Formula	Space group	System	Functional	Remark	Threshold Xe ion energy for any lasting displacement damage [eV]	Knock-on threshold E_th (incident electron energy, any stable defect) [keV]
GaP	F-43m, #216	recoiling P atom, bonded to 4 Ga, 144-atom cell at 0 K, kicked about 3° off [110], 33° from pointing at a bonded neighbour, on a line that passes 0.2 Å from the P atom 3.9 Å ahead	r2SCAN molecular dynamics	not checked against measurements; from the kinematics of one head-on collision with a free atom	24.3	180
Sb2Te3	-	recoiling Te atom, tetradymite structure, bonded to 6 Sb, 140-atom cell at 0 K, at r2SCAN+rVV10's lattice, kicked along [0.07 -1 0.93 0.13], 47° from pointing at a bonded neighbour, on a line that passes 1.9 Å from the Te atom 4.0 Å ahead	r2SCAN molecular dynamics	not checked against measurements; from the kinematics of one head-on collision with a free atom	12.5	491